First-principles data

Formula; Symmetry; System; Method; Result
rocksalt SrTe; -; -; r2SCAN+rVV10; atomic volume 37.1 Å³/atom
Co1 Ge1 Hf1; No. 62; -; r²SCAN; "largest atomic magnetic moment 1.01 μ_B; magnetization 0.24 T; abs(P(E_F)) 18 %; energy gain of the FM state over the most stable alternative spin configuration 9 meV per magnetic atom"
Tl2Cu2SnS4; Ibam; -; HSE; net spin moment 0.00 Bohr magnetons per atom
Co5 Fe1 Ga4; No. 166; wavelength: 633, thickness: 10; r²SCAN; "minimum plasma frequency over polarization directions 0.45 eV; ratio of the second-largest to the largest principal plasma energy 1; 633 nm reflectivity 53 %; quasi-static Q_LSPR (−ε_1/ε_2) at 633 nm 0.00; CIELAB L* 80; a* value -5"
Be2 Sb4 Si1 Sn1; No. 82; -; r²SCAN; atomic volume 26.4 Å³/atom
Fe3 Mn1 O5; No. 63; gap: HSE06, wavelength: 279, period: 113, width: 34, height: 169; r2SCAN+U with the gap of HSE06, with independent particles; "thin-film refractive index (n) at λ = 279 nm 2.41; optical constant k of the film at 279 nm 1.01"
Al2 S6 Zn3; No. 146; temperature: 300, grain: 1; r²SCAN; phonon thermal conductivity along the c axis at 300 K from r2SCAN Boltzmann transport calculations 10.64 W/mK
PrHfSbO6; P312; (0001) surface; r²SCAN; surface energy γ 1.20 J/m2
Be1 P4 Si2 Zn1; No. 82; -; G0W0@r2SCAN, with spin-orbit coupling where it matters, averaged at 300 K, over all directions; ⟨m_e*⟩ (G₀W₀) 0.371 m0
Bi1 O4 Zr1; No. 2; (1-20) face; r²SCAN; surface energy γ 0.86 J/m2
Ag2ZnSiTe4; I-42m; -; r2SCAN+rVV10; lattice contribution to the thermal conductivity at 300 K, maximized over direction (Boltzmann equation, r2SCAN functional) 1.40 W/mK
In2 S1 Se1; No. 187; -; r2SCAN+rVV10; "calculated density 5.07 g/cc; energy above the convex hull of competing phases 13 meV atom⁻¹; atomisation energy per atom 3.44 eV atom⁻¹"